formula, space group, case, theory, remark, result
a-InGaZnO (In:Ga:Zn = 3:1:2) with one O atom replaced by N, -, "O site, first coordination shell in the undefected structure: 2 Zn (1.93, 1.94 Å) + 1 In (2.05 Å)", DD-PBE0, "a learned potential made the glass; not checked against measurements, and a related check on crystals missed; a single hole may be bound too weakly; one site in one model", donor ionization energy (+1/0) 1.21 eV; (0/−1) acceptor level below the conduction band 0.61 eV; (+1/0) donor level above the valence band 1.77 eV; acceptor ionization energy (0/−1) 2.37 eV
α-quartz SiO2, P3221, "P on Si's site next to interstitial F, charge +1, spin 1/2, about C1 symmetry, nucleus: F with 1 Si at 1.64 Å, part of the defect, 3.49 Å from the atom with the most spin", DD-PBE0 on HSE06 geometries, "HSE06, which gave the structure, may spread the hole too far", a_iso(¹⁹F) -3.26 MHz; ¹⁹F axial hyperfine parameter (A∥ − a_iso)/2 5.27 MHz; net unpaired spin inside the atomic Voronoi polyhedron 0.002 electrons
electron-induced dipolar dissociation of gaseous ZrOF2 into F⁻ and ZrOF⁺, -, -, CCSD(T)//ωB97X-D3(BJ), not checked against measurements, thermodynamic threshold (T = 0 K) 10.33 eV
"Ru(0001), with a full layer of H in fcc hollows", -, "C atom (in C3H7O; bonded to 3 H and C; one of 2 alike) of reacted acetone (turned into C3H7O (with H from the slab, on Ru)), coverage 0.99 per nm²", PBEsol ΔSCF on r²SCAN+rVV10 geometries, other products may be lower; the hole is probably overscreened in this small cell, "C 1s core-level binding energy (CLBE, Fermi-level reference, aligned to one measured peak) 284.72 eV"
amorphous Al2O3 film surface with an areal OH density of 7.2/nm², -, "reaction [C8H17S]* + MoCl5 → Cl* + [C8H17S]MoCl4 at a full inhibitor layer of 1-octanethiol (bound by OctSH + OH* → C8H17S* + H2O; 4.5 per nm²), slab cell with a surface area of 1.11 nm²", HSE06-D3(BJ)//r²SCAN+rVV10, not checked against measurements; one patch of a glass that a learned potential made; the separated products may be too high; the slab has a lower form, "reaction energy including product desorption, relative to the separated reactants -0.31 eV"
elemental silicon, -, "Al_{Si}–V_{Si} complex, net spin moment: 2 μB for charge -1, 1 μB for charge -2", DFT-HSE06, the spin is unsure; it has rearranged away from the named sites, (−1/−2) double acceptor level above the valence band 0.89 eV; (−1/−2) double acceptor level below the conduction band 0.25 eV
O vacancy with added Cl near the amorphous HfO2/amorphous In2O3 interface, -, 0.0 Å into the a-HfO2 from interface 1, DFT-r2SCAN, one site in one model; shallow levels aren't counted, lowest-formation-energy charge state across the whole amorphous In2O3 band gap 1 e
phosphorus at the coherent Rh(111)//Ru(0001) interphase boundary, -, "solute coverage 1 atom per 0.75 nm², 1:1 coincidence cell, 0° rotation, Ru strained -0.6% and -0.6%", DFT-r2SCAN, "not checked against measurements; an idealized interface, with no sites tried inside the Ru; the host has moments that may be an artifact; the conductor would break within itself first", "solute free-surface segregation energy, Rh fracture surface vs bulk Rh substitutional site (negative if favourable) -1.88 eV"
layered hexagonal (held flat) Ga0.75Sc0.25N with B on 2.08% of the cation sites, -, "stress-free, one quasi-random Ga35Sc12BN48 cell", r²SCAN+rVV10, -, volume/cation 22.98 Å³; c-to-a ratio 1.361
IGZO, R3m, "Be_{Zn}, ordered supercell, charge state 0, 1E+20 defects/cc, isotropic average", r²SCAN + T-matrix and Boltzmann transport, "this method missed its lab check; the real, disordered material conducts heat much less well; probably a little high, from the phonon mesh", drop in κ_lat at T = 300 K 10 %; thermal resistivity increment ΔW (300 K) 4.5 m K/kW
the reaction Mo(C6H6)2(g) + 6 H2(g) → Mo(s) + 6 C2H4(g), -, -, ωB97M(2) with measured sublimation enthalpies, the same calculation in ωB97M-V missed its lab check, Δ_rH(298 K) 0.29 eV
amorphous In-Ga-Zn oxide (In:Ga:Zn = 2:2:1), -, "O atom (bonded to 3 In and 1 Zn; 3.57 Å from the defect) at interstitial H (charge -1; as H on metal; nearest metals Ga at 1.6 Å, In at 1.9 Å, Ga at 2.7 Å, Zn at 3.1 Å and Ga at 3.2 Å)", DFT-r2SCAN, "not checked against measurements; a learned potential made the glass; usually not the lowest form at this charge; without the cell's charged background, about 0.2 eV higher per unit of positive charge; with the core hole its sign may differ", "O 1s binding energy shift without final-state effects, relative to the O average in the defect-free film 0.14 eV; defect-induced initial-state shift in the O 1s binding energy of the same atom -0.17 eV"